Simulation summary

In experiments on GaN (P63mc), the ionisation energy is 7.5 eV (p-type; sum of electron affinity and band gap). Within HSE06@PBE, the (110) surface of zinc-blende GaN (F-43m) (6.4 Å film) is found to have a valence band maximum below the vacuum level of 6.7 eV. Within optB86b-vdW, Pd4Se5S3 (R3) (remark: doubtful: it includes the strain energy of another functional's geometry) is found to have a formation energy referenced to the Pa-3 phases of PdSe2 and PdS2 of 18.49 meV per atom. Sn at the Al position (4-fold site) in InAl3C3 (P-6m2, hexagonal) (8.33% Sn) was studied in r2SCAN, where its cell length a equals 3.420 Å, its c-axis length equals 9.581 Å, its doped-site bond distance d_avg, averaged over the 4 nearest neighbours equals 2.185 Å and its volume change per atom equals 2.125 %. A two-dimensional crystal of ZrSSe (P3m1, trigonal) (2 layers) was studied in LDA (remark: doubtful), where its electron affinity (EA) equals 5.6 eV. Mg2Y4Ni2CuAg (Amm2, orthorhombic) was studied in PET-OMat-S (machine-learned potential), where its V/N equals 22 Å³/atom. Experiment gives MgO (rocksalt, Fm-3m) an electron affinity of 0.85 eV (300 K). Within PBEsol, B4 MgO (10-10) (11.4 Å film) is found to have an electron affinity (EA) of 2.6 eV. Within LDA, O at the N position (site 3 of 4) in Sc5Al2N7 (R-3m, rhombohedral) (4.76% O) is found to have a calculated max. energy gap near E_F of 0.310 eV and a calculated HOMO-LUMO energy gap ΔE_HL of 0.000 eV. Fe2SbAsS2 (P2_1, monoclinic) was studied in PET-OMat-S (machine-learned potential), where its modulus of rigidity (Hill average) equals 95.54 GPa, its E_Hill equals 237.2 GPa, its highest phonon frequency at q = 0 for the cell used in the calculation equals 453.8 cm^-1, its formation energy referenced to the P21/c phases of FeSbS and FeAsS equals 23.10 meV per atom, its Voigt-Reuss-Hill Poisson ratio ν_VRH equals 0.241 and its longitudinal wave velocity of the polycrystalline aggregate equals 6.509 km/s. Within LDA, GaAl3N4 (010) (Cm, monoclinic) (4.7 Å film) is found to have an electron affinity (EA) of 3.8 eV. La at the Y position in YAg2 (I4/mmm, tetragonal) (1 in 9) was studied in LDA, where its ΔE_sub equals 0.7 eV. Within HSE06@PBE, HfZrO4 (010) (P2_1/m, monoclinic) (7.2 Å film) is found to have a calculated E_g of 5.4 eV. Within PBEsol, Sb at the Si position in Ge2SiC (P-4m2, tetragonal) (1 in 8) is found to have a ΔE_sub of 1.1 eV. Within PBEsol, the (110) surface of CsKMnH6 (F-43m) (6.0 Å film) is found to have a separation of the film's two opposite outermost atomic planes of 4.647 Å and a shortest interatomic distance d_min of 1.635 Å. The (001) surface of Al2SiO5 (Cmcm) (4.5 Å film) was studied in HSE06@PBE, where its electron affinity (EA) equals 2.1 eV. GaBAl6P8 (P1, triclinic) was studied in PBEsol, where its ΔE_f equals -0.5 eV atom⁻¹. CdZnS2 (P-4m2, tetragonal) was studied in r2SCAN, where its cell length a equals 3.957 Å and its c-axis length equals 5.708 Å. A neutral Te-on-Sc antisite defect in a sheet of ScGeSbTe4 (28-atom cell, from the pure elements) was studied in MACE-MPA-0 (machine-learned potential), where its energy of formation equals 2.5 eV. Within LDA, HfSiN2O (Cc) is found to have a ΔE_f of -2.2 eV atom⁻¹. A neutral In-site vacancy (next to 6 As, 1 Ga and 1 In) in In5GaAs6 (Amm2, orthorhombic) (24-atom cell) was studied in PBEsol, where its mean radial displacement of the defect's first coordination shell (positive outward) equals -0.214 Å and its maximum change in position of a host atom equals 0.995 Å. A (11-20) film of CdHgS2 (about 8 Å thick, with Te for the outermost S) was studied in revPBE, where its valence band maximum below the vacuum level equals 5.3 eV. Within GFN1-xTB (tight binding), Si2GeC (P-4m2, tetragonal) is found to have a density of states N(E) averaged over approximately E_F ± 0.4 eV of 0.112 states/eV per atom and a highest phonon frequency at q = 0 for the cell used in the calculation of 491.4 cm^-1. P at the S position (site 2 of 3) in ZrTiS3Se (P3m1, trigonal) (1 in 12) was studied in r2SCAN (remark: doubtful: it includes the strain energy of another functional's geometry), where its ΔE_sub equals 2.6 eV. In the lab, bulk LiCl (NaCl structure, Fm-3m) shows a band gap of 9.4 eV. Within HSE06@PBE, LiCl (10-10) (P6_3mc, hexagonal) (13.6 Å film) is found to have a calculated E_g of 7.0 eV. MgCd2ZnHg2O6 (Cm) was studied in PBE+D4, where its calculated E_g equals 0.0 eV. As measured, bulk CsCl (Pm-3m) has a band gap of 8.0 eV. rock-salt CsCl (001) (Fm-3m, cubic) (6.9 Å film) was studied in PBEsol, where its calculated E_g equals 4.7 eV. Te at the Bi position (site 3 of 4) in Bi4I3Br (Cm, monoclinic) (1 in 12) was studied in PBE+D3(BJ), where its cell length a equals 14.62 Å, its cell parameter along the b axis equals 4.374 Å, its c-axis length equals 10.34 Å, its doped-site bond distance d_avg, averaged over the 5 nearest neighbours equals 3.132 Å and its volume change per atom equals -0.183 %. Within PBEsol, Zr2Pt2GeSi (R3m, rhombohedral) is found to have a calculated E_g of 1.3 eV. Within r2SCANh, Sc2AlN3 (110) (I4/mmm, tetragonal) (4.4 Å film) is found to have an electron affinity (EA) of 1.8 eV. LiBeAs (100) (P4/nmm, tetragonal) (7.5 Å film) was studied in SCAN (remark: doubtful: it includes the strain energy of another functional's geometry), where its surface formation energy equals 0.7 J m-2. B2 BeCo was studied in r2SCAN, where its density of states N(E) averaged over approximately E_F ± 0.4 eV equals 0.875 states/eV per atom, its near-E_F spin polarization equals -59.76 % and its maximum spin magnetic moment on a single atom equals 0.525 Bohr magnetons. The (010) surface of In2GaP2As (Imm2) (12.3 Å film) was studied in PBE, where its electron affinity (EA) equals 4.0 eV. Within PBE+D3, beta-LiPb (110) (7.4 Å film) is found to have an electron work function of 3.9 eV.